DFT results

[transition-state theory on rev-vdW-DF2//r²SCAN+rVV10] monoclinic ZrO2(-111), hydroxylated (4.5 bridging OH per nm²), reaction [C5H13O2Si]* + HfCl4 → Cl* + [C5H13O2Si]HfCl3* at a full inhibitor layer of trimethoxy(propyl)silane (bound by Si(nPr)(OMe)3 + H* → SiC5H13O2* + CH4O; 2.3 per nm²), surface cell area 1.33 nm², p = 10 Pa (remark: not checked against measurements; from a constrained structure, not a true saddle; in the adsorbed product the ligand only bridges to the surface; other bonds change too; the constraint may raise the top; the product can fall back, so it assumes a further step that takes 1 s; with estimated vibrations): lg(r_net / s⁻¹) per site, competing pathways excluded, T = 150 °C = -13.8, lg(r_net / s⁻¹) per site, competing pathways excluded, T = 250 °C = -13.7, lg(r_net / s⁻¹) per site, competing pathways excluded, T = 350 °C = -13.8
[transition-state theory on rev-vdW-DF2//r²SCAN+rVV10] bare ruthenium(0001), reaction [C2H5S]* + Ru(EtCp)2 → EtCp* + [C2H5S]Ru(EtCp) (Ru(EtCp)2 = bis(ethylcyclopentadienyl)ruthenium) at a full inhibitor layer of ethanethiol (bound by EtSH → C2H5S* + ½ H2; 6.3 per nm²), surface cell area 1.57 nm², p = 10 Pa (remark: not checked against measurements; a structure isn't fully relaxed; an inhibitor lifts off the surface, over an unknown barrier; from a constrained structure, not a true saddle; the final products' energy is unknown; with estimated vibrations): lg(r_net / s⁻¹) per site, competing pathways excluded, T = 150 °C = -63.0, lg(r_net / s⁻¹) per site, competing pathways excluded, T = 250 °C = -51.3, lg(r_net / s⁻¹) per site, competing pathways excluded, T = 350 °C = -43.3
[transition-state theory on rev-vdW-DF2//r²SCAN+rVV10] amorphous SiO2 surface with an OH density of 4.1 nm⁻², reaction O-H* + Ru(EtCp)2 → O-Ru(EtCp)* + EtCpH (Ru(EtCp)2 = bis(ethylcyclopentadienyl)ruthenium) at a full inhibitor layer of trimethoxy(phenyl)silane (bound by SiPh(OMe)3 + H* → SiC8H11O2* + CH4O; 2.1 per nm²), less one molecule per cell,, surface cell area 1.45 nm², p = 10 Pa (remark: not checked against measurements; one patch of a glass that a learned potential made; the product can fall back, so it assumes a further step that takes 1 s; the reference layer relaxed to a lower form; the slab has a lower form; with estimated vibrations): lg(r_net / s⁻¹) per site, competing pathways excluded, T = 150 °C = -19.5, lg(r_net / s⁻¹) per site, competing pathways excluded, T = 250 °C = -18.2, lg(r_net / s⁻¹) per site, competing pathways excluded, T = 350 °C = -15.2
[transition-state theory on optB88-vdW//r²SCAN+rVV10] bare tungsten(110), reaction WCl5 → WCl4* + Cl* at a full inhibitor layer of aniline (bound by aniline → C6H6N* + ½ H2; 2.0 per nm²), less one molecule per cell,, surface cell area 1.48 nm², p = 10 Pa (remark: not checked against measurements; the product can fall back, so it assumes a further step that takes 1 s; with estimated vibrations): lg(r_net / s⁻¹) per site, competing pathways excluded, T = 250 °C = 0.4, lg(r_net / s⁻¹) per site, competing pathways excluded, T = 400 °C = 0.3, lg(r_net / s⁻¹) per site, competing pathways excluded, T = 550 °C = 0.3
[transition-state theory on HSE06-D3(BJ)//r²SCAN+rVV10] (3 NH2 + 1 NH3) per 4 top Al atoms on AlN(0001), reaction N-H* + MoOF4 → N-MoF4(OH)*, surface cell area 1.00 nm², p = 10 Pa (remark: r2SCAN+rVV10 missed its lab check on sticking probabilities; a lower path may exist; includes a surface proton's move; other bonds change too; the polar slab has an unscreened field; the product can fall back, so it assumes a further step that takes 1 s; with estimated vibrations): lg(r_net / s⁻¹) per site, competing pathways excluded, T = 150 °C = 1.5, lg(r_net / s⁻¹) per site, competing pathways excluded, T = 250 °C = -1.3, lg(r_net / s⁻¹) per site, competing pathways excluded, T = 350 °C = -3.1, lg(r_net / s⁻¹) per site, competing pathways excluded, T = 450 °C = -4.5
[transition-state theory on r²SCAN+rVV10] model native oxide of Cu: Cu2O(100), bridging OH coverage 5.6 per nm², reaction OH* + BuSH → SBu* + H2O (BuSH = butanethiol), surface cell area 1.43 nm², p = 10 Pa (remark: this method missed its lab check on sticking probabilities): lg(r_net / s⁻¹) per site, competing pathways excluded, T = 150 °C = 1.9, lg(r_net / s⁻¹) per site, competing pathways excluded, T = 250 °C = 1.4, lg(r_net / s⁻¹) per site, competing pathways excluded, T = 350 °C = 1.1, lg(r_net / s⁻¹) per site, competing pathways excluded, T = 450 °C = 0.9
[transition-state theory on rev-vdW-DF2//r²SCAN+rVV10] bare copper(111), reaction benzotriazole → C6H5N3* (with its ring open), surface cell area 0.88 nm², p = 10 Pa (remark: this method missed its lab check on sticking probabilities; the product can fall back, so it assumes a further step that takes 1 s; with estimated vibrations): lg(r_net / s⁻¹) per site, competing pathways excluded, T = 150 °C = -9.3, lg(r_net / s⁻¹) per site, competing pathways excluded, T = 250 °C = -10.1, lg(r_net / s⁻¹) per site, competing pathways excluded, T = 350 °C = -10.7, lg(r_net / s⁻¹) per site, competing pathways excluded, T = 450 °C = -11.0
[transition-state theory on r²SCAN+rVV10] 2×1-reconstructed Si(100) with both atoms of each dimer terminated by one Cl apiece, reaction Cl* + AsH3 → AsH2* + HCl, surface cell area 1.18 nm², p = 10 Pa (remark: this method missed its lab check on sticking probabilities): lg(r_net / s⁻¹) per site, competing pathways excluded, T = 150 °C = -11.1, lg(r_net / s⁻¹) per site, competing pathways excluded, T = 250 °C = -8.8, lg(r_net / s⁻¹) per site, competing pathways excluded, T = 350 °C = -7.2, lg(r_net / s⁻¹) per site, competing pathways excluded, T = 450 °C = -6.0
[transition-state theory on rev-vdW-DF2//r²SCAN+rVV10] bare TiN(100), reaction MoO2Cl2 → MoO2Cl* + Cl* at a full inhibitor layer of ethanethiol (bound by EtSH → C2H5S* + ½ H2; 5.0 per nm²), less one molecule per cell,, 1.78 nm² cell, gas at 10 Pa (remark: not checked against measurements; from a constrained structure, not a true saddle; its electronic state is in doubt; other bonds change too; the inhibitors move aside, over an unknown barrier; the product can fall back, so it assumes a further step that takes 1 s; with estimated vibrations): lg(r_net / s⁻¹) per site, competing pathways excluded, T = 250 °C = 1.3, lg(r_net / s⁻¹) per site, competing pathways excluded, T = 400 °C = 1.2, lg(r_net / s⁻¹) per site, competing pathways excluded, T = 550 °C = 0.6
[transition-state theory on ωB97M-V//r²SCAN+rVV10] amorphous HfO2 surface with an OH density of 6.7 nm⁻², reaction [C2H5O]* + Hf(NMe2)4 → NMe2* + [C2H5O]Hf(NMe2)3 (Hf(NMe2)4 = tetrakis(dimethylamido)hafnium) at a full inhibitor layer of ethanol (bound by EtOH + OH* → C2H5O* + H2O; 5.9 per nm²), less one molecule per cell,, surface cell area 1.19 nm², p = 10 Pa (remark: not checked against measurements; a higher saddle may lie on the way; an unconfirmed saddle; one patch of a glass that a learned potential made; with estimated vibrations): lg(r_net / s⁻¹) per site, competing pathways excluded, T = 150 °C = -19.7, lg(r_net / s⁻¹) per site, competing pathways excluded, T = 250 °C = -17.4, lg(r_net / s⁻¹) per site, competing pathways excluded, T = 350 °C = -15.9
[transition-state theory on rev-vdW-DF2//r²SCAN+rVV10] a-Si3N4 with an areal density of 4.3 per nm² for NH2 and 4.3 per nm² for NH, reaction N-H* + Hf(NMe2)4 → N-Hf(NMe2)3* + HNMe2 (Hf(NMe2)4 = tetrakis(dimethylamido)hafnium) at a full inhibitor layer of butyltrihydroxysilane (bound by Si(nBu)(OH)3 + NH2* → SiC4H11O3* + NH3; 3.4 per nm²), less one molecule per cell,, surface cell area 1.16 nm², p = 10 Pa (remark: not checked against measurements; an unconfirmed saddle; its edge-sharing tetrahedra may be unusually reactive; one patch of a glass that a learned potential made; the reference layer relaxed to a lower form; the separated products may be too high; the slab has a lower form; with estimated vibrations): lg(r_net / s⁻¹) per site, competing pathways excluded, T = 150 °C = -12.8, lg(r_net / s⁻¹) per site, competing pathways excluded, T = 250 °C = -11.6, lg(r_net / s⁻¹) per site, competing pathways excluded, T = 350 °C = -10.8
[transition-state theory on optB88-vdW//r²SCAN+rVV10] amorphous Al2O3 surface with an OH density of 7.2 nm⁻², reaction [C6H6N]* + MoOF4 → F* + [C6H6N]MoOF3 at a full inhibitor layer of aniline (bound by aniline + OH* → C6H6N* + H2O; 4.5 per nm²), surface cell area 1.11 nm², p = 10 Pa (remark: not checked against measurements; from a constrained structure, not a true saddle; in the adsorbed product the ligand only bridges to the surface; one patch of a glass that a learned potential made; the slab has a lower form; the top may be a constrained point on the way into the layer; with estimated vibrations): lg(r_net / s⁻¹) per site, competing pathways excluded, T = 250 °C = -4.5, lg(r_net / s⁻¹) per site, competing pathways excluded, T = 400 °C = -3.5, lg(r_net / s⁻¹) per site, competing pathways excluded, T = 550 °C = -2.8
[transition-state theory on r²SCAN+rVV10] bare molybdenum(110), reaction phenol → OPh* + H* (by O-H scission), surface cell area 1.12 nm², p = 10 Pa (remark: this method missed its lab check on sticking probabilities): lg(r_net / s⁻¹) per site, competing pathways excluded, T = 150 °C = 4.4, lg(r_net / s⁻¹) per site, competing pathways excluded, T = 250 °C = 4.4, lg(r_net / s⁻¹) per site, competing pathways excluded, T = 350 °C = 4.3, lg(r_net / s⁻¹) per site, competing pathways excluded, T = 450 °C = 4.3
[transition-state theory on ωB97M-V//r²SCAN+rVV10] SiC (4H polytype, (0001) surface, one OH bound to each top Si), reaction Ru(tmm)(CO)3 → Ru(tmm)(CO)2* + CO (Ru(tmm)(CO)3 = tricarbonyl(trimethylenemethane)ruthenium), surface cell area 0.98 nm², p = 10 Pa (remark: r2SCAN+rVV10 missed its lab check on sticking probabilities; a higher saddle may lie on the way; on the hexagonally stacked one of this polytype's two terraces): lg(r_net / s⁻¹) per site, competing pathways excluded, T = 150 °C = -13.7, lg(r_net / s⁻¹) per site, competing pathways excluded, T = 250 °C = -11.1, lg(r_net / s⁻¹) per site, competing pathways excluded, T = 350 °C = -9.2, lg(r_net / s⁻¹) per site, competing pathways excluded, T = 450 °C = -7.9
[transition-state theory on rev-vdW-DF2//r²SCAN+rVV10] amorphous TiO2 surface with an OH density of 4.1 nm⁻², reaction O-H* + Ru(tmm)(CO)3 → O-Ru(CO)3(tmm·H)* (Ru(tmm)(CO)3 = tricarbonyl(trimethylenemethane)ruthenium) at a full inhibitor layer of pyridine (bound by pyridine + H* → C5H6N*; 1.4 per nm²), surface cell area 1.46 nm², p = 10 Pa (remark: not checked against measurements; a higher saddle may lie on the way; an unconfirmed saddle; one patch of a glass that a learned potential made; the product can fall back, so it assumes a further step that takes 1 s; the reference layer relaxed to a lower form; with estimated vibrations): lg(r_net / s⁻¹) per site, competing pathways excluded, T = 150 °C = -11.6, lg(r_net / s⁻¹) per site, competing pathways excluded, T = 250 °C = -12.1, lg(r_net / s⁻¹) per site, competing pathways excluded, T = 350 °C = -12.4